DFT results

tetragonal Ag₆GeO₄(SO₄) [I4₁/amd] was studied in HSE06 + SOC, where its hole mass in the heaviest direction equals 2.0 m_e, its hole density of states mass equals 1.3 m_e and its effective density of valence states at 300 K equals 3.8e+19 per cm³. Within HSE06, tetragonal CaN₂ [I4/mmm] is found to have a hole mass in the heaviest direction of 1.5 m_e, a hole density of states mass of 2.2 m_e and an effective density of valence states at 300 K of 8.3e+19 per cm³. Within HSE06 + SOC, monoclinic BiTe₂ [C2/m] is found to have a hole mass in the heaviest direction of 0.85 m_e, a hole density of states mass of 0.34 m_e and an effective density of valence states at 300 K of 5e+18 per cm³. Within HSE06, monoclinic CrMo₂S₄ [C2/c] is found to have a hole mass in the heaviest direction of 6.2 m_e, a hole density of states mass of 5.7 m_e and an effective density of valence states at 300 K of 3.4e+20 per cm³.